Calculated properties

When Fe2Pd6Pt [P21/c] is calculated with DFT (r2SCAN), the shortest Fe–Pd bond length is 2.46 Å, the nearest-neighbour spacing d(Pd–Pd) is 2.61 Å and the shortest Pd–Pt bond length is 2.66 Å.
When CdMgBaAs$_2$ [P3m1] is calculated with r2SCAN+rVV10 shifted to the HSE06 gap, the calculated absorption onset relative to the band gap is 0.09 eV, the optical absorption edge at 10 μm⁻¹ (direct transitions only) is 2.41 eV, the 589 nm absorption coefficient due to k-conserving transitions is 5.5 per μm and the ideal solar conversion efficiency of a 0.5 micron thick PV cell without phonon-assisted absorption is 30.2 %.
When PbTeF$_6$ [P2$_1$/c] is calculated with DFT (r2SCAN), the compression modulus is 25 GPa.
When C$_{16}$H$_{22}$Ce$_2$O$_{14}$P$_4$ [P$\bar{1}$] is calculated with r2SCAN+rVV10, the second-order elastic constant C$_{11}$ is 45.2 GPa, the second-order elastic constant C$_{12}$ is 25.6 GPa, the second-order elastic constant C$_{13}$ is 20.8 GPa, the second-order elastic constant C$_{22}$ is 61.6 GPa, the second-order elastic constant C$_{23}$ is 25.6 GPa and the second-order elastic constant C$_{33}$ is 61.2 GPa.
We ran DFT (r2SCAN) on In$_2$IrBa$_3$ [C2/c] and found that its atomic volume is 38 Å³/atom.
We ran DFT (r2SCAN) on Pa$_2$CeLi$_3$Se$_6$ [C2/m] and found that its Ce-projected spin moment magnitude from a calculation with spin-orbit coupling is 1.16 Bohr magnetons and its Pa-projected spin moment magnitude from a calculation with spin-orbit coupling is 1.14 Bohr magnetons.
When Eu(CH$_3$ON)$_2$(HCO$_2$)$_3$ [C2] is calculated with DFT (r2SCAN), the shortest N–H bond length is 1.01 Å, the shortest H–C bond length is 1.09 Å, the shortest C–O bond length is 1.24 Å and the shortest Eu–O bond length is 2.37 Å.
We ran DFT (r2SCAN) on GaRh$_{12}$Fe$_3$ [P4/mmm] and found that its plasma frequency ω$_p$ is 4.18 eV, its Fermi velocity v$_F$ (rms) is 3.40 ×10⁵ m/s, its product of resistivity and mean free path is 10.8 ×10⁻¹⁶ Ω m², its lowest plasma frequency ω$_p$ is 3.57 eV, its largest principal plasma frequency is 4.45 eV and its product of bulk resistivity and mean free path (ρ$_{0λ}$) along the optimal axis is 9.77 ×10⁻¹⁶ Ω m².
We ran r2SCAN+U on Eu2YbWO6 [C2/m] and found that its shortest W–O bond length is 1.93 Å, its shortest Yb–O bond length is 2.22 Å and its shortest Eu–O bond length is 2.47 Å.
When Zn$_5$Pd$_4$Ca$_2$ [Fmmm] is calculated with DFT (r2SCAN), the worst-axis ρ$_{0λ}$ is 31.4 ×10⁻¹⁶ Ω m².
When Al$_2$PbGeO$_6$ [C2/c] is calculated with r2SCAN shifted to the HSE06 gap, the refractive index nearly perpendicular to (100) at a wavelength of 589 nm is 1.82, the refractive index n$_b$ at 589 nm is 1.83 and the refractive index n for 589 nm light polarised at 9° to the c axis is 1.89.
When SnCu$_2$Te$_3$ [Cc] is calculated with r2SCAN+rVV10, the shortest Cu–Te bond length is 2.55 Å and the shortest Sn–Te bond length is 2.77 Å.